Crystal & Symmetry & Theory & Result \\
\hline
tetragonal Y$_{2}$TiRh$_{4}$Ge$_{3}$ & #115 & r2SCAN meta-GGA & electric field gradient (EFG) V$_{zz}$ at yttrium nuclei 2.82 ×10²¹ V/m²; asymmetry parameter η of the Y EFG tensor 0.40; electric field gradient (EFG) V$_{zz}$ at titanium nuclei 1.52 ×10²¹ V/m²; asymmetry parameter η of the Ti EFG tensor 0.00; absolute value of eQV_zz/h at the titanium nucleus 9.10 MHz; highest Ti NQR frequency 1.95 MHz \\
FrZn2F6 & P-31m & r2SCAN meta-GGA & μ$_{0M}$ 0.071 T; spin polarization at E$_{F}$ -100 % \\
Y6Mg5Bi & Immm & r2SCAN meta-GGA & real part ε$_{1}$ of the complex permittivity for 633 nm light -3.6; dielectric loss factor ε″ at 633 nm wavelength 20 \\
trigonal Mg$_{3}$Ag$_{2}$Au & #164 & r2SCAN meta-GGA & ⟨q$_{Bader}$⟩(Mg) 1.58 e; ⟨q$_{Bader}$⟩(Ag) -1.31 e; ⟨q$_{Bader}$⟩(Au) -2.12 e \\
tetragonal CaPtZnSi$_{2}$ & #119 & r2SCAN meta-GGA & lightness (L*) 69; redness (a*) -2; yellowness (b*) -7; CIELAB chroma C* 7 \\
orthorhombic LiCoFeO$_{4}$ & #74 & HSE06 hybrid DFT & calculated lowest direct bandgap 3.07 eV \\
Cs3KTh2Te6 & C2/m & r2SCAN+rVV10 & 5p-projected electron count per Cs site in the occupied bands 6.0; Cs 5p-band center vs. VBM (occupied states) -8.52 eV; 3p-projected electron count per K site in the occupied bands 6.0; K 3p-band center vs. VBM (occupied states) -13.14 eV; 6d-projected electron count per Th site in the occupied bands 2.4; 5f-projected electron count per Th site in the occupied bands 0.6 \\
aluminate sodalite Ca$_{4}$Al$_{6}$O$_{12}$S & - & r2SCAN meta-GGA & calculated lowest direct bandgap 4.25 eV \\
ZrRhZn2 & Pmmn & r2SCAN meta-GGA & orbital-resolved DOS at E$_{F}$ for Zr 4d (eV⁻¹ per Zr atom) 0.76; orbital-resolved DOS at E$_{F}$ for Rh 4d (eV⁻¹ per Rh atom) 0.33; orbital-resolved DOS at E$_{F}$ for Zn 3d (eV⁻¹ per Zn atom) 0.010 \\
K3Ce2ThS6 & C2/m & r2SCAN+rVV10 & cell volume per atom 27.6 Å^3/atom \\
monoclinic TlCr$_{2}$HfO$_{8}$ & #13 & r2SCAN+U & 6s-projected electron count per Tl site in the occupied bands 1.9; centre of gravity of the occupied Tl 6s states with respect to the Fermi energy -4.16 eV; 6p-projected electron count per Tl site in the occupied bands 0.4; centre of gravity of the occupied Tl 6p states with respect to the Fermi energy -4.87 eV; 3d-projected electron count per Cr site in the occupied bands 3.9; centre of gravity of the occupied Cr 3d states with respect to the Fermi energy -5.73 eV \\
triclinic C$_{12}$H$_{8}$BrCuN$_{2}$ & #2 & r2SCAN+rVV10 shifted to the HSE06 gap & calculated absorption onset energy minus bandgap 0.03 eV; absorption threshold for vertical transitions at α = 10 μm⁻¹ 2.71 eV; coefficient of direct absorption for 589 nm light 0.00 per μm; ideal solar cell efficiency for a 0.5 μm thick absorber with direct absorption only 15.9 % \\
Sr8Ge3N4 & Cc & r2SCAN+rVV10 & electron density-of-states effective mass 0.17 m0; effective density of states for electrons at T = 300 K 1.8e+18 per cm³; energy offset of the second conduction band from the first 0.68 eV; hole mass 0.98 m0; m$_{dh}$* 1.8 m0; N$_{V}$ (300 K) 6.3e+19 per cm³ \\
trigonal HfZr$_{3}$Bi$_{2}$As$_{2}$ & #156 & r2SCAN meta-GGA & elastic shear modulus 59.7 GPa; Young's modulus E 151 GPa; ν 0.27; mass density 9.23 g/cm³; bulk modulus under hydrostatic loading 108 GPa; universal elastic anisotropy (A$_{U}$) 0.93 \\
Cs3Cu2Cl5 & Pnma & r2SCAN+rVV10 & ⟨q$_{Bader}$⟩(Cs) 0.86 e; ⟨q$_{Bader}$⟩(Cu) 0.56 e; ⟨q$_{Bader}$⟩(Cl) -0.74 e \\
orthorhombic RbTaV$_{2}$O$_{8}$ & #62 & r2SCAN meta-GGA & electron effective mass m$_{e}$* along the b direction 1.4 m0; m$_{e}$*[001] 3.7 m0; effective electron mass in the a direction 17 m0 \\
hexagonal lanthanum (La) & #191 & r2SCAN meta-GGA & elastic constant C$_{11}$ 38.9 GPa; elastic constant C$_{12}$ 29.9 GPa; elastic constant C$_{13}$ 13.1 GPa; elastic constant C$_{33}$ 46.2 GPa; elastic constant C$_{44}$ 7.5 GPa \\
hexagonal Ti$_{6}$CoS$_{2}$ & #189 & r2SCAN meta-GGA & shortest Ti–Co distance 2.37 Å; shortest Ti–S distance 2.55 Å \\
monoclinic C$_{12}$H$_{15}$N$_{7}$O$_{2}$ & #11 & r2SCAN+rVV10 & CBM effective mass 12.00 m0 \\
Eu2RuRh4B4 & Fmmm & r2SCAN meta-GGA & cell volume per atom 13.9 Å^3/atom \\
K2NiF4-type Sr$_{2}$MnO$_{4}$ & - & r2SCAN+U shifted to the HSE06 gap & RI (long-wavelength limit) 2.22; electronic dielectric constant 4.91; real part of the complex refractive index at 589 nm 2.38; long-wavelength Δn 0.003; Δn at 589 nm 0.075; absorption threshold for vertical transitions at α = 1 μm⁻¹ 2.57 eV \\
orthorhombic magnesium aluminate (MgAl$_{2}$O$_{4}$) & #74 & HSE06 hybrid DFT & calculated lowest direct bandgap 6.64 eV; calculated E$_{gap}$ with SO coupling 6.64 eV \\
tetragonal MgAu$_{2}$Al & #123 & r2SCAN meta-GGA & ρλ figure of merit along the worst transport axis 12.0 ×10⁻¹⁶ Ω m² \\
triclinic C$_{14}$H$_{11}$N$_{2}$O$_{11}$Tb & #2 & r2SCAN+rVV10 shifted to the HSE06 gap & RI (long-wavelength limit) 1.80; electronic dielectric constant 3.23; real part of the complex refractive index at 589 nm 1.85; long-wavelength Δn 0.409; Δn at 589 nm 0.468; Abbe number 18 \\
tetragonal CaPtCuSi$_{2}$ & #119 & r2SCAN meta-GGA & ε$_{2}$ at 3 eV excluding the intraband (Drude) term 9.4; ε$_{2}$ at 5 eV excluding the intraband (Drude) term 6.6 \\
orthorhombic LaYAlGe & #38 & r2SCAN meta-GGA & Drude plasma energy ħΩ_p 2.79 eV; Fermi velocity v$_{F}$ (rms) 3.89 ×10⁵ m/s; resistivity–mean free path product (ρλ) 26.1 ×10⁻¹⁶ Ω m²; plasma frequency along the direction where it is lowest 2.03 eV; Drude plasma energy (maximum over directions) 3.73 eV; ρ × λ (best axis) 16.3 ×10⁻¹⁶ Ω m² \\
Sn & P63/mmc & r2SCAN meta-GGA & 400–700 nm absorption cross section per volume of a sphere in water in the small-particle limit 3.5 μm²/μm³; 700–1350 nm absorption cross section per volume of a sphere in water in the small-particle limit 1.0 μm²/μm³ \\
Ca2InOsO6 & P21/c & r2SCAN meta-GGA & electron density-of-states effective mass 1.5 m0; effective density of states for electrons at T = 300 K 4.5e+19 per cm³; ΔE to next CB (same spin) 0.08 eV; hole mass 2.6 m0; m$_{dh}$* 2.5 m0; N$_{V}$ (300 K) 9.9e+19 per cm³ \\
tetragonal KIr$_{4}$O$_{8}$ & #87 & r2SCAN meta-GGA & K$_{0}$ 149 GPa \\
orthorhombic La$_{2}$CuGe$_{3}$ & #69 & r2SCAN meta-GGA & ⟨q$_{Bader}$⟩(La) 1.46 e; ⟨q$_{Bader}$⟩(Cu) -0.43 e; ⟨q$_{Bader}$⟩(Ge) -0.83 e \\
orthorhombic BaPdSc$_{2}$Se$_{4}$ & #63 & r2SCAN meta-GGA & formation energy from the elements -1.76 eV atom⁻¹ \\
tetragonal ScAu$_{4}$Zn$_{3}$ & #123 & r2SCAN meta-GGA & ⟨V$_{Bader}$⟩(Sc) 10.1 Å³; ⟨V$_{Bader}$⟩(Au) 21.6 Å³; ⟨V$_{Bader}$⟩(Zn) 12.1 Å³ \\